First-principles data

## H-type La₂Si₂O₇ (P1̄), point defect V_La× (site 1 of 4), 44 atoms per supercell, pure elements as reference
N12 results
formation energy: 14.58 eV

## BeZn₆S₄Te₃ (Cm), point defect Beᵢ×, 28 atoms per supercell, pure elements as reference
r2SCAN+D3(BJ) results
formation energy: 2.78 eV

## Y4Au5In (P4/mmm), neutral Y-on-Au antisite (next to 6 Au and 8 Y), 40-atom cell, from the pure elements
vdW-DF results
remark: doubtful: it includes the strain energy of another functional's geometry
formation energy: 3.14 eV

## RbH₄VO₂F₄ (C2/c), point defect Hᵢ×, 24 atoms per supercell, pure elements as reference
r2SCAN results
formation energy: 1.58 eV

## CaAlSiN₃ (P2₁), point defect Oᵢ×, 36 atoms per supercell, pure elements as reference
r2SCAN results
formation energy: -0.28 eV

## In₂Al₅Sb₇ (I4̄m2), point defect V_Sb× (site 4 of 4), 28 atoms per supercell, pure elements as reference
r2SCAN results
formation energy: 3.45 eV

## ordered In₀.₃₇₅Ga₀.₆₂₅P (Cm), point defect P_Ga× (site 2 of 5), 48 atoms per supercell, pure elements as reference
HSE06 results
remark: doubtful: it includes the strain energy of another functional's geometry
formation energy: 3.15 eV

## Au3Ag12In (P4/mmm), neutral In-on-Ag antisite (site 4 of 5), 32-atom cell, from the pure elements
PET-MAD-S 1.6 (machine-learned potential) results
formation energy: -0.22 eV

## C14 Be2W (P63/mmc), neutral H interstitial, 36-atom cell, Be-rich
r2SCAN results
formation energy: 0.65 eV

## Hg4SSeTe2 (I-42m), neutral Hg-on-S antisite, 32-atom cell, from the pure elements
HSE06 results
remark: doubtful: it includes the strain energy of another functional's geometry
formation energy: 1.84 eV

## VNi3Se4 (P-43m), neutral N interstitial, 32-atom cell, from the pure elements
PBEsol results
formation energy: 0.88 eV

## Zr2ZnN (P63/mmc), neutral N vacancy, 32-atom cell, from the pure elements
PET-MAD-S 1.6 (machine-learned potential) results
formation energy: 4.42 eV